TaNi2Al in Fm-3m, +1% biaxial strain in the (001) plane, other dimensions held / DFT-r2SCAN / lowest zone-centre optic mode frequency (negative when imaginary) 117.3 cm⁻¹
Pb3CdSe4 in C2/m, no. 12, -1.5% biaxial strain parallel to (010) / DFT-r2SCAN / lowest zone-centre optic mode frequency (negative when imaginary) 45.23 cm⁻¹
LiNbO3-type ZnGeO3 in R3c, +2% uniaxial strain along [11-20], other dimensions held / DFT-r2SCAN / lowest zone-centre optic mode frequency (negative when imaginary) 122.1 cm⁻¹ / ⟨ε∞⟩ 4.387 / n_avg (long-wavelength limit, mean over directions) 2.095
AsSeCl in P3m1 / PET-OMat-S+D3(BJ) (machine-learned potential) / lowest zone-centre optic mode frequency (negative when imaginary) 108.1 cm⁻¹ / average lattice thermal conductivity at 300 K 3.352 W/mK / lattice thermal conductivity perpendicular to the c axis at 300 K 4.665 W/mK / c-axis component of the lattice thermal conductivity tensor at 300 K 0.725 W/mK / average κL at 300 K (isotopically pure) 3.375 W/mK
GaSeCl in P21/m / HSE06+D3 / lowest zone-centre optic mode frequency (negative when imaginary) 48.94 cm⁻¹
InB2N2P in I-4m2, no. 119 / PET-OMAD-S (machine-learned potential) / lowest zone-centre optic mode frequency (negative when imaginary) 159.0 cm⁻¹
Zr3B4 in Immm, no. 71, constrained to the Nb3B4 lattice / PET-OMAD-S (machine-learned potential) / lowest zone-centre optic mode frequency (negative when imaginary) 201.2 cm⁻¹
Ba2Pt2Zn in R-3m, on the lattice of Ba2Rh2Zn / DFT-PBEsol / lowest zone-centre optic mode frequency (negative when imaginary) 45.32 cm⁻¹
K2TaNbO6 in Imm2, -2% biaxial strain in the (010) plane / DFT-PBEsol / lowest zone-centre optic mode frequency (negative when imaginary) -178.6 cm⁻¹ / n_avg (long-wavelength limit, mean over directions) 2.420 [experiment: KTa0.5Nb0.5O3 (alloy): refractive index 2.275 (film, at 488 nm)]
Mg4LaCd in P4/mmm, no. 123 / WC / lowest zone-centre optic mode frequency (negative when imaginary) 68.24 cm⁻¹
NaSbTi2O6 in C2/m, no. 12 / DFT-PBEsol / lowest zone-centre optic mode frequency (negative when imaginary) -93.70 cm⁻¹ / ⟨ε∞⟩ 5.330 / n_avg (long-wavelength limit, mean over directions) 2.309
MgTe in R-3m, no. 166, uniaxial [11-20] strain of -3% / rev-vdW-DF2 / lowest zone-centre optic mode frequency (negative when imaginary) 59.11 cm⁻¹ / average lattice thermal conductivity at 300 K 5.242 W/mK / lattice thermal conductivity perpendicular to the c axis at 300 K 7.171 W/mK / c-axis component of the lattice thermal conductivity tensor at 300 K 1.383 W/mK / average κL at 300 K (isotopically pure) 5.366 W/mK
Al4NP2Sb in P3m1, no. 156, constrained to the Ga4NP2Sb lattice / DFT-r2SCAN / lowest zone-centre optic mode frequency (negative when imaginary) 55.51 cm⁻¹
RbNaMg2P2 in P4mm, no. 99 / DFT-PBEsol / lowest zone-centre optic mode frequency (negative when imaginary) 85.92 cm⁻¹
BeZn4S4Te in R3m, no. 160 / DFT-PBEsol / lowest zone-centre optic mode frequency (negative when imaginary) 35.04 cm⁻¹
HfZrO4 in Pmn21, -3% uniaxial strain along [100] / DFT-PBEsol / lowest zone-centre optic mode frequency (negative when imaginary) 98.67 cm⁻¹ / ⟨ε∞⟩ 6.046 / n_avg (long-wavelength limit, mean over directions) 2.459